First-principles data

[r²SCAN] Ru7IrSi8 [Fmmm], neutral Ir-on-Si antisite (next to 8 Ru), 32-atom cell, from the pure elements: defect formation energy = 2.7 eV
[PBEsol] tetragonal Pd₅Se₈ [I-4m2], neutral antisite Pd on the Se sublattice (Pd_Se) (3-fold site), 26-atom simulation cell, Pd-rich chemical potentials: defect formation energy = 0.4 eV
[HSE06] rhombohedral Mn₂ZnC(11-20) surface [R-3m], film thickness 4.2 Å (remark: doubtful): work function = 3.7 eV
[HSE06] AuSn [Pnma], (100) surface, 4.3 Å film: work function = 4.3 eV
[HSE06] tetragonal Ca₆RuO₈ [I4/mmm], neutral antisite Ru on the Ca sublattice (Ru_Ca), calculated in a cell of 30 atoms (remark: doubtful: the average over energy may be far from the value at the Fermi level itself, and can even change the other way): density of states within about 0.4 eV of the Fermi level = 0.005 states/eV per atom
[r²SCAN] monoclinic Cs₂Po₅(001) surface [C2/m], film thickness 5.3 Å: calculated band gap = 0.7 eV
[rVV10] monoclinic ZrNbTe₄ [C2/m], 2D slab, 2L: cleavage energy = 0.5 J/m²
[PBEsol+DMFT] orthorhombic Nb₂CN [Imm2]: largest lasting moment of a d shell in the paramagnet = 0.099 μB, largest instantaneous moment of a d shell = 1.625 μB, mass enhancement of the quasiparticles = 1.088